Crystal	Case	Functional	Remark	Result
Ti(CH₃)Cl* → Ti(CH₃)* + Cl* on the Si-terminated C54-TiSi₂(111) surface	-	rev-vdW-DF2	-	transition-state Ti–Cl bond length for the bond being broken 3.42 Å; ν‡ (magnitude of the imaginary frequency, fixed slab) 103 cm^-1; net atomic Bader charges summed over the adsorbate in the transition state 0.27 e; ZPVE correction to the forward barrier height -0.07 eV
reaction of adsorbed SiH₄ with adsorbed Cl to form adsorbed SiH₃ and adsorbed HCl on the Si-terminated (111) facet of NiSi₂	-	harmonic transition-state theory on optB88-vdW//rev-vdW-DF2	the same calculation in rev-vdW-DF2 missed its lab check on barriers; only an estimate, as no saddle converged	log10 of the forward rate constant in s⁻¹ at 200 °C, per site at unit coverages -3.1; log10 of the forward rate constant in s⁻¹ at 300 °C, per site at unit coverages -0.6; log10 of the forward rate constant in s⁻¹ at 400 °C, per site at unit coverages 1.1; common logarithm of the rate constant of the back reaction in s⁻¹ per site, at 300 °C and unit coverages 5.3
intermediate in the gas-phase ligand metathesis Rh(CH₂CHCH₂)(CO)₂ + Si₂H₆ → RhH(CO)₂ + CH₂CHCH₂SiH₂SiH₃	singlet, whose only reacting bonds are the old Rh-C and the new Rh-H	PBE0-D3(BJ)//ωB97X-D3(BJ)	not checked against measurements	enthalpy change from the free reactants at 298 K -25.2 kJ mol⁻¹
gas-phase reaction Rh(iPr-amd)(CO)2 → Rh(iPr-amd)(CO) + CO	iPr-amd: N,N'-diisopropylacetamidinato	a collision-limit estimate on PBE0-D3(BJ)	not checked against measurements	log10 of the upper limit to the high-pressure-limit rate constant (s⁻¹) at 200 °C -7.0; log10 of the upper limit to the high-pressure-limit rate constant (s⁻¹) at 300 °C -2.6; log10 of the upper limit to the high-pressure-limit rate constant (s⁻¹) at 400 °C 0.5
isolated slab with 6 metal-atom layers built from bulk antipolar Pbca ZrO₂ in the (010) orientation	indexed on a 10.1 × 5.3 × 5.1 Å cell, with 5 H2O taken up on each face per 51 Å² cell	r2SCAN+rVV10	not checked against measurements; some molecules are loosely bound and turn easily; sensitive to the arrangement of H; the k-mesh can miss a band edge	E_vac − E_VBM averaged over both surfaces 6.62 eV; average electron affinity (EA) of the top and bottom surfaces 2.24 eV; computed bandgap (counting any surface states) 4.39 eV
product complex of the gas-phase protolysis NiCp2 + HCl → NiCpCl + CpH	triplet	ωB97M-V//ωB97X-D3(BJ)	not checked against measurements	enthalpy change from the free reactants at 298 K -27.0 kJ mol⁻¹
TiO₂ (anatase, 8 f.u.) with Y on 1 of the Ti sites and 1 H in interstitial positions	lowest arrangement found, stress-free, space group P1, the ideal anatase cell's axes a ≤ b	r2SCAN+rVV10	not checked against measurements	unit-cell edge length a 3.770 Å; unit cell parameter b 3.806 Å; lattice parameter c 10.080 Å; V/f.u. 36.15 Å^3; largest cell-angle deviation Δθ_max from 90° 0.7 °
clean wurtzite ZnO(101̄0)	Cl atom (bonded to 2 Zn of the surface; one of 2 alike) of the adsorbed product of the step HfCl3* → HfCl2* + Cl* (earlier: HfCl4 dissociates at its bond to Cl), coverage 0.75 per nm²	PBEsol ΔSCF on r2SCAN+rVV10 geometries	not checked against measurements; the product may have lower forms	Cl 2p3/2 XPS chemical shift referenced to the Cl atom bonded to Hf in the free HfCl₄ molecule -1.91 eV
gas-phase reaction Zn(acac)2(SMe2) → Zn(acac)2 + Me2S	acac: acetylacetonato	ωB97M(2)//PBE0-D3(BJ)	not checked against measurements	bond dissociation enthalpy, ΔH_298 24.7 kJ mol⁻¹
the gas-phase reaction BCl2(NEt2) → BHCl2 + EtN=CHMe	-	r2SCAN-D4//PBE0-D3(BJ)	not checked against measurements	Δ‡H at 298 K (one step) 233.7 kJ mol⁻¹
gas-phase reaction ZnH(NEt2) → ZnH2 + EtN=CHMe	-	r2SCAN-D4//PBE0-D3(BJ)	not checked against measurements	ΔH(298 K) of reaction 103.4 kJ mol⁻¹
gas-phase reaction GeCl3(NEt2) → GeCl3 + NEt2	-	PBE0-D3(BJ)	not checked against measurements	bond dissociation enthalpy, ΔH_298 280.5 kJ mol⁻¹; reaction entropy at a temperature of 298 K and a pressure of 1 bar 191 J/(mol K)
copper adatom on the (111) face of fcc copper	ideal cut	GGA-PBEsol	the same calculation in r2SCAN missed its lab check	migration energy barrier 0.05 eV; activation energy of diffusion, formation plus migration 0.99 eV
gaseous OsBr4	name: osmium tetrabromide	ωB97X-D3(BJ)	a ground state's spin is unsure	zero-point energy E_ZP 0.091 eV; harmonic wavenumber of the lowest-frequency vibration 52 cm^-1; highest harmonic frequency ω_max 306 cm^-1
RuAl(110) (clean surface)	surface Ru atom (bonded to 6 Al and 4 Ru, and to Cl of the adsorbate; 0.2 Å above the adsorbate-free surface's top heavy atom; one of 4 alike) beside intact adsorbed WCl5, coverage 1.00 per nm²	r2SCAN on r2SCAN+rVV10 geometries	at best metastable, as a reacted form is lower; may include a change of magnetic state	q_Bader(Ru) with the core hole (hole charge included) -1.29 e; Ru atomic spin moment (core-hole state) -0.02 μB
isolated slab with 6 metal-atom layers built from bulk P21/c Hf₀.₅Zr₀.₅O₂ in the (010) orientation	Hf and Zr in alternate planes, 1×2 cell, bare	r2SCAN+rVV10	not checked against measurements	mean cation–anion bond length in cation layer 1 (numbered from the surface, average of the two faces) 2.084 Å; mean cation–anion bond length in cation layer 2 (numbered from the surface, average of the two faces) 2.136 Å; mean cation–anion bond length in cation layer 3 (numbered from the surface, average of the two faces) 2.127 Å